Calculated properties

When the (001) surface of monoclinic HfO2 (P21/c) (10.3 Å film) is calculated with HSE06@PBE, the ionization potential is 8.32 eV.

We ran rSCAN on a HfTiO4(010) slab (P2_12_12, no. 18) (film 10.1 angstroms in thickness) (remark: doubtful: it includes the strain energy of another functional's geometry) and found that its surface energy σ is 1.42 J m-2.

When MgZnCd4O6 (P3m1, no. 156) is calculated with r²SCAN, the harmonic average of the effective mass of holes over crystal directions is 0.422 m_e.

When AlInGa6As8 (Pm, no. 6) is calculated with GGA-PBE, the mixing enthalpy with respect to R3m InGa3As4 and R3m AlGa3As4 is -0.500 meV atom⁻¹.

When an epsilon-Ag3Sn(100) slab (Pmmn, no. 59) (film 7.2 angstroms in thickness) is calculated with r2SCAN+rVV10 (remark: doubtful), the mean density of states in a window of roughly ±0.2 eV centred on EF is 0.287 states/eV per atom.

We ran MACE-MPA-0 (machine-learned potential) on Zn3BN3 (P4/mmm) and found that its average volume per atom is 10.9 Å³ per atom.

We ran PET-OMAD-S (machine-learned potential) on a neutral Zr vacancy defect (Vac(Zr)) in HfZr (P-6m2, no. 187) (Zr-rich case, periodic cell with 36 atoms) and found that its defect formation enthalpy ΔHf is 2.14 eV.

When a K2TiF6(10-10) slab (P-3m1, no. 164) (film 4.9 angstroms in thickness) is calculated with r²SCAN, the CBM depth below vacuum is 2.25 eV.

When Fe3Co4 (I4mm, no. 107) is calculated with EAM (force field), the polycrystalline shear modulus in the Voigt-Reuss-Hill approximation is 66.62 GPa, the Hill Young's modulus EH is 178.8 GPa, the elastic tensor component C11 is 219.4 GPa, the elastic tensor component C12 is 173.8 GPa, the elastic tensor component C13 is 173.7 GPa and the elastic tensor component C33 is 221.5 GPa.

When a ferroelectric NaNO2(010) slab (film 8.1 angstroms in thickness) is calculated with r²SCAN, the surface energy σ is 0.45 J m-2.

When Zn5S2Se2Te (R3m, no. 160) is calculated with GGA-PBEsol, the average volume per atom is 22.2 Å³ per atom.

When a 2D sheet of Bi2Sb2STeSe4 (Pm, no. 6) (layer number N = 1) is calculated with r2SCAN+rVV10, the computed direct gap Eg,dir is 1.272 eV.

When a LiCoAs(001) slab (P4/nmm, no. 129) (film 18.2 angstroms in thickness) is calculated with SevenNet-0 (machine-learned potential), the surface energy σ is 0.33 J m-2.

We ran GGA-PBE on a neutral N vacancy defect (Vac(N)) (next to 6 Sc) in ScAlN2 (R-3m, no. 166) (supercell size: 32 atoms, reference: pure elements) and found that its defect formation enthalpy ΔHf is 3.94 eV.

We ran GGA-PBEsol on a Cd substitutional on In (Cd(In)) (site 2 of 2) in InGa2N3 (P3m1, no. 156) (1-in-6 replacement) and found that its cell length a is 3.278 Å, its unit-cell parameter c is 16.33 Å, its average distance from the dopant site to its 4 nearest neighbors is 2.179 Å and its ΔV_atom/V_atom is -0.239 %.

We ran GGA-PBEsol on an In2Al3P5(100) slab (Imm2, no. 44) (film 4.0 angstroms in thickness) and found that its ionization potential is 5.80 eV.